r²SCAN on r²SCAN+rVV10 geometries predicts that a N vacancy at the 180° domain wall on (21-30) in wurtzite AlN (IDB* domain wall, kink-to-kink distance 2½ cells, step carried by the kinks already present, charge state q = +3, planar defect density of 1 per 123 Å² of wall) (remark: not checked against measurements; uncorrected for its images' field, which can attract the wall) has a binding energy to the wall (positive if they attract) of 0.500 eV and a size of its energy difference between the two domains of 0.000 eV.
r²SCAN+rVV10 predicts that Sc in place of Al paired with a vacancy of N at the 180° domain wall on (11-20) in wurtzite AlN (the armchair inversion boundary, charge +1, defect at (0.333, 0.667, 0) and (0.333, 0.667, -0.5) of the non-polar parent's cell, one defect per 107 Å² of wall) (remark: not checked against measurements; uncorrected for its images' field, which can attract the wall) has a binding energy to the wall (positive if they attract) of 0.169 eV and a size of its energy difference between the two domains of 0.223 eV.
LDA on r²SCAN+rVV10 geometries predicts that Gd_Hf at the 180° domain wall on (010) in polar orthorhombic HfO2 (space group Pca2_1) (sign-flipped tetragonal distortion, zero polar-layer shift, Pbca-like at the wall, q = -1, defect at x = 0, y = 0, z = 0 of the nonpolar parent cell, areal density 1/(53 Å²) on the wall) (remark: not checked against measurements; uncorrected for its images' field, which can attract the wall) has a binding energy to the wall (positive if they attract) of 0.045 eV and a size of its energy difference between the two domains of 0.000 eV.
r²SCAN on r²SCAN+rVV10 geometries gives tetragonal PbTiO3 with Mn replacing Ti at the 180° domain wall on (100) (a and b fixed to the SrTiO3 lattice, q = 0, defect site (0.5, 0.5, 0.5) in the paraelectric reference cell, 65 Å² of wall per defect) (remark: not checked against measurements) a binding energy to the wall (positive if they attract) of 0.104 eV and a size of its energy difference between the two domains of 0.001 eV.